Computed values

Crystal & Symmetry & Theory & Result \\
\hline
B4 In3 & #12 & r²SCAN & density 5.81 g/cm³; energy above competing phases 102 meV/atom; cohesive energy 4.46 eV/atom; states at Fermi level 0.22 per eV per atom \\
In1 N2 Ti1 W1 & #38 & r²SCAN & energy of formation -0.9 eV per atom \\
Ni1 O4 Rh2 & #74 & r2SCAN+U & energy of formation -1.0 eV per atom \\
C2 Cr2 Ga1 Nb1 & #194 & r²SCAN & energy of formation -0.3 eV per atom \\